1. amorphous Ga2O3, O atom (bonded to 4 Ga; to 3 Ga without the defect; 3.91 Å from the defect) at an O vacancy holding one H (charge +1; as H on metal; the missing O was bonded to 3 Ga; nearest metals Ga at 1.7 Å, Ga at 2.0 Å, Ga at 2.0 Å, Ga at 2.9 Å and Ga at 3.1 Å): r2SCAN meta-GGA (remark: such values missed their lab check; a learned potential made the glass) ¹⁷O C_Q -3.23 MHz, asymmetry η_Q of the quadrupole coupling tensor 0.56
2. BN [F-43m], Si on N's site: HSE06 hybrid DFT (remark: this charge state isn't settled) shortest Si–B bond length, q = +2 1.88 Å, off-centre displacement of the Si atom at charge +2 0.00 Å, shortest Si–B bond length, q = +1 1.81 Å, off-centre displacement of the Si atom at charge +1 0.04 Å, shortest Si–B bond length, q = 0 1.79 Å, off-centre displacement of the Si atom at charge 0 0.05 Å
3. H3O⁺-mediated In–As bond hydrolysis in InCl2(H2O)–AsH2 (InAs cluster model) in aqueous solution, explicit solvation by 3 extra waters, 1 molar etchant, hydrolytic mechanism: LC-ωPBE-D3(BJ)/SMD//B3LYP-D4 (remark: this method missed its lab check; the vibrations don't confirm a saddle; includes the metal's uptake of water; the metal may hold too few waters) Gibbs energy of the In–As cleavage transition state (TS2) at 25 °C measured from the reactants at infinite separation 31.5 kJ/mol
4. hydroxylated ZnO (wurtzite) (0001), 5.6 bridging OH/nm^2, reaction O-H* + InEt3 → O-InEt2* + C2H6 (first ligand exchange), cell cross-section 1.08 nm² parallel to the surface: transition-state theory on HSE06-D3(BJ)//r2SCAN+rVV10 (remark: r2SCAN+rVV10 missed its lab check on barriers; the polar slab has an unscreened field) decadic logarithm of the kinetic constant in 1/s for an intermediate crossing the barrier at 100 °C 1.9, decadic logarithm of the kinetic constant in 1/s for an intermediate crossing the barrier at 200 °C 4.1, decadic logarithm of the kinetic constant in 1/s for an intermediate crossing the barrier at 300 °C 5.6, decadic logarithm of the kinetic constant in 1/s for an intermediate crossing the barrier at 400 °C 6.6
5. W(110) (clean surface), reaction Mo(CO)6 → Mo(CO)5* + CO* at a full inhibitor layer of butylamine (bound by BuNH2 → C4H10N* + ½ H2; 6.1 per nm²), less one molecule per cell,, 10 Pa gas pressure, 1.48 nm² cell: transition-state theory on r2SCAN+rVV10 (remark: not checked against measurements; from a constrained structure, not a true saddle; the inhibitors move aside, over an unknown barrier; the top may be a constrained point on the way into the layer; with estimated vibrations) Arrhenius activation energy of the reaction from the adsorbed state at 250 °C 2.67 eV, lg(A/s⁻¹) for the forward reaction of the adsorbed reactant, T = 250 °C 10.4, log10 of the rate constant from the adsorbed state in s⁻¹ at 250 °C -15.4, log10 of the reverse rate constant in s⁻¹ at 250 °C -23.7, log10 of the fraction of impinging molecules that react at 250 °C -29.0
6. wurtzite-type AlN with scandium on 33.3% of the cation sites, segregated to every second (0001) plane, Al32Sc16N48 cell relaxed to zero stress, spatially uniform P reversal passing through the layered hexagonal configuration: DFT (PBEsol) (remark: the same calculation in r2SCAN+rVV10 missed its lab check; real films switch at far lower fields) intrinsic E_c from the steepest slope of the path (forward) 12.4 MV/cm, intrinsic coercive field from max. dE/dP along the path, backward switching 12.5 MV/cm
7. H-terminated Si(100)-(2×1) (one H per dimer atom), surface Si atom (bonded to H and 2 Si, and to C of the adsorbate; 0.1 Å above the adsorbate-free surface's top heavy atom) beside reacted COS (inserted into a surface Si-Si bond), areal coverage of 0.85 per square nanometer: r2SCAN+rVV10 (remark: other products may be lower) internuclear distance of the silicon-hydrogen bond 1.49 Å, d(Si–Si) 2.35 Å, Si–C bond length to the adsorbate 1.94 Å
8. reaction Ru(hfac)2(CO)* → Ru(hfac)2* + CO* on Ru(0001), hfac: hexafluoroacetylacetonate: harmonic transition-state theory on RPBE//rev-vdW-DF2 (remark: a much lower path may exist) log10 of the rate constant of the forward reaction in s⁻¹ at 200 °C 13.0, log10 of the rate constant of the forward reaction in s⁻¹ at 300 °C 13.1, log10 of the rate constant of the forward reaction in s⁻¹ at 400 °C 13.1, log10 of the reverse rate constant in s⁻¹ at 300 °C, per site at unit coverages 9.5
9. the second transition state in the aqueous cleavage of the Si-O bond of Si(OSiH3)2(CH3)-OSiH3 (a cluster model of a low-k organosilicate) by water (helped by ethylenediamine), 3 further explicit waters, etchant at 1 mol/L, associative path; at this point: Si-O breaks: ωB97M-V/SMD//B3LYP-D4 Si–O(leaving group) Wiberg bond index 0.20, central Si atomic charge (IAO) 1.76 e, IAO charge on the leaving O -1.02 e
10. In3AlAs4 [P-43m], B_i, atomically ordered alloy: DD-RSH-CAM shortest B–As bond length, q = +3 2.07 Å, shortest B–As bond length, q = +1 1.85 Å
11. HCl/a-Al2O3 with 7.2 surface OH groups per nm², 0.90 intact molecules per nm²: r2SCAN+rVV10 (remark: one small patch, and a learned potential made the glass; the surface is metastable, as it has a lower form; at best metastable, as a reacted form is lower in r2SCAN+rVV10) adsorption-induced deformation energy of the surface 0.05 eV, adsorbate preparation energy 0.03 eV, adsorbate-surface interaction energy relative to the deformed fragments -0.61 eV, E_ads,nl (nonlocal dispersion part of the adsorption energy) -0.13 eV, change in zero-point vibrational energy on adsorption 0.06 eV, maximum harmonic frequency of the adsorbate 2388 cm^-1
12. gallium nitride (GaN), Li_Ga, charge +1, spin 3/2, about Cs symmetry, nucleus: Ga with 4 N at 1.93 to 1.96 Å, 1.96 Å from the atom with the most spin, mean of 2 alike: PBEsol on HSE06 geometries (remark: a lower, rearranged state exists; the ground state is unsure) C_Q(⁶⁹Ga) 8.38 MHz, ∫(ρ↑ − ρ↓) dV over the atom's Voronoi cell 0.001 electrons
13. reaction Cu(hfac)(cod)* → Cu(CF3C(O)CC(CF3)O)(cod)* + H* on Cu(111), cod: 1,5-cyclooctadiene, hfac: hexafluoroacetylacetonate: r2SCAN+rVV10//rev-vdW-DF2 (remark: the same calculation in rev-vdW-DF2 missed its lab check; only an estimate, as no saddle converged) forward activation barrier from the adsorbed reactant 0.88 eV, transition-state energy referenced to the vapor-phase reactant -0.56 eV
14. c-indium oxide, Sb_In, charge q = +2, host site In (CN 6, d(In–O) = 2.18 Å): r2SCAN meta-GGA (remark: such values missed their lab check, which had only other elements) initial-state In 3d core-level binding-energy shift relative to the perfect crystal, averaged over 6 atoms 3.4 Å from the defect center 0.86 eV, initial-state In 3d core-level binding-energy shift relative to the perfect crystal, averaged over 3 atoms 3.9 Å from the defect center 0.68 eV
15. F adatom overlayer on Rh(111), 1.01 nm² of surface per periodic cell: r2SCAN+rVV10//rev-vdW-DF2 (remark: the surface itself rearranges; the slab's lower magnetic state isn't used) mean energy of formation per adsorbate from F2(g) at 17.9 per nm² -2.01 eV
16. a single Ru adatom on Co(0001) with a quarter monolayer of O: r2SCAN+rVV10 (remark: this method missed its lab check on metal adatoms; functionals disagree on its spin; the added element's arrangement is assumed) adatom binding energy relative to the free atom (negative = bound) -4.661 eV
17. cobalt aluminide (CoAl) [Pm-3m], mode I cleavage on (111), fracture surfaces ending in Al and Co layers respectively, originally 0.81 Å apart: r2SCAN meta-GGA (remark: r2SCAN probably overstates the clean faces' magnetism) cleavage stress σ at an opening of 1.4 Å (unrelaxed) 20.9 GPa, cleavage stress σ at an opening of 1.9 Å (unrelaxed) 12.7 GPa, cleavage stress σ at an opening of 2.6 Å (unrelaxed) 6.07 GPa, cleavage stress σ at an opening of 3.6 Å (unrelaxed) 1.97 GPa
18. Si2N2O [Cmc21], N on O's site next to a vacancy of O, charge 0, spin 1/2, about Cs symmetry, nucleus: N with 3 Si at 1.72 to 1.75 Å, 2.62 Å from the atom with the most spin, mean of 2 alike: HSE06 hybrid DFT isotropic ¹⁴N hfcc 8.89 MHz, ¹⁴N dipolar HFCC A_dip (A∥ = A_iso + 2A_dip) 3.20 MHz, ¹⁴N NQCC -1.95 MHz, asymmetry of the EFG tensor 0.33, ∫(ρ↑ − ρ↓) dV over the atom's Voronoi cell 0.056 electrons, atomic s spin population ρ_s (PAW sphere) 0.004 electrons
19. amorphous oxide of Ga and Zn in the atomic ratio 1:2, Ga atom (bonded to 4 O at 1.81 to 1.89 Å), undefected host, quenched structure no. 2: r2SCAN meta-GGA (remark: such values missed their lab check; a learned potential made the glass) C_Q(⁷¹Ga) -7.8 MHz, asymmetry η_Q of the quadrupole coupling tensor 0.61
20. CF3CF2C(O)C(CF3)2⁻ formation by electron attachment to gas-phase C6F12O with loss of a neutral fluorine atom, parent molecule: perfluoro(2-methyl-3-pentanone): ωB97M-V//ωB97X-D3(BJ) (remark: not checked against measurements) reaction threshold energy from thermochemistry at 0 K 0.24 eV
21. S + Sc system (two neutral atoms in free space), lowest electronic state found, relative to the separated-atom limit: scalar-relativistic PBE0 (remark: not checked against measurements) interatomic potential at 0.45 Å 1017.4 eV, interatomic potential at 0.5 Å 765.0 eV, interatomic potential at 0.6 Å 462.9 eV, interatomic potential at 0.7 Å 299.8 eV, interatomic potential at 0.8 Å 193.1 eV, interatomic potential at 0.9 Å 120.1 eV
22. aqueous [Ga(CH3N5)2(OH)2(H2O)2]⁺, octahedral, singlet, ligand bound by 2 ring N, protonated at ring N ×2; ligand, in any protonation state: 5-aminotetrazolate: B3LYP-D4/C-PCM with no outer waters highest vibrational wavenumber in the harmonic approximation 3822 cm^-1
23. the gas-phase dissociative ionization e⁻ + N2F4 → NF2⁺ + NF2 + 2 e⁻, parent molecule: tetrafluorohydrazine: r2SCAN-D4//ωB97X-D3(BJ) reaction threshold energy from thermochemistry at 0 K 12.26 eV
24. amorphous In-Ga-Zn oxide (In:Ga:Zn = 3:2:1), In atom (neighbours O at 2.11, 2.14, 2.19, 2.20, 2.21 and 2.38 Å; nearest metal Zn at 2.97 Å; 5.03 Å from the defect) at an O vacancy (charge +1; the missing O was bonded to 2 In and 2 Ga; nearest metals In at 2.1 Å, Ga at 2.3 Å, In at 2.3 Å, Ga at 2.4 Å and In at 3.0 Å): LAK on r2SCAN geometries (remark: not checked against measurements; a learned potential made the glass; it may ionize in a larger cell; the isotropic part lacks core polarization; this form is never the stable one in HSE06) ¹¹⁵In hyperfine tensor average (A_xx + A_yy + A_zz)/3 177 MHz, smallest-magnitude principal value of the ¹¹⁵In hyperfine tensor 176 MHz, A_mid(¹¹⁵In) (hyperfine principal value of intermediate magnitude) 176 MHz, principal hyperfine parameter A_ii of ¹¹⁵In (largest in magnitude) 179 MHz
25. polar orthorhombic (Pca2_1) HfO2, Y on 6.25% of cation sites, compensating O vacancies on 1.56% of O sites, uncompensated O vacancies on 1.56% of O sites, no applied stress, random alloy modelled by one Hf30Y2O62 SQS, single-domain, axis convention: 1 the longest axis, 3 parallel to P on the fluorite-referenced branch: DFT-LDA (remark: not checked against measurements) piezoelectric tensor component d33 -3.1 pm/V, piezoelectric tensor component d31 -0.5 pm/V, piezoelectric tensor component d32 -1.9 pm/V, piezoelectric tensor component d15 -1.0 pm/V, piezoelectric tensor component d24 8.4 pm/V, thin-film piezoelectric coefficient d33,f along c, substrate-clamped -3.99 pm/V
26. hafnium tetraiodide (HfI4) [C2/c]: optB88-vdW//rev-vdW-DF2 (remark: has imaginary modes; on a k-mesh that can miss the band edges) calculated band gap 2.05 eV
27. bare Au(111), ordered monolayer of the phosphonic acid C18H39O3P (R-PO(OH)2 → RPO3H* + ½ H2, R = octadecyl), 3.43 molecules per nm², 1 per cell: rev-vdW-DF2 (remark: not checked against measurements; without the herringbone reconstruction) average reaction energy per adsorbate (uncoated surface and gas as reference, negative = favourable) -1.85 eV, reaction energy per unit area relative to the uncoated surface and gas-phase molecules (negative = favorable) -6.4 eV/nm², work function of the bare surface 5.45 eV
28. gas-phase dissociative ionization e⁻ + THF → C4H7O⁺ (SMILES [CH]1CCCO1) + H + 2 e⁻, parent molecule: tetrahydrofuran: CCSD(T)//ωB97X-D3(BJ) reaction threshold energy from thermochemistry at 0 K 10.14 eV
29. dissociation of gas-phase NbBr3⁺ into NbBr2⁺ and Br: ωB97M-V//ωB97X-D3(BJ) (remark: not checked against measurements) D(0 K) 3.60 eV
30. the gas-phase dissociation SeI2 → SeI + I: PBE0-D3(BJ)//ωB97X-D3(BJ) (remark: not checked against measurements) bond dissociation energy (BDE) at 0 K 1.57 eV
31. Co(CO)⁻ formation by electron attachment to gas-phase CoCl(CO) with loss of a neutral chlorine atom: r2SCAN-D4//ωB97X-D3(BJ) (remark: not checked against measurements) reaction threshold energy from thermochemistry at 0 K 3.69 eV
32. single fluorine adatom on the clean (001) face of tetragonal W2N isostructural with β-Mo2N: RPBE (remark: the same calculation in r2SCAN+rVV10 missed its lab check on barriers; the surface is metastable, as it has a lower form) minimum activation energy for surface diffusion by hopping 0.700 eV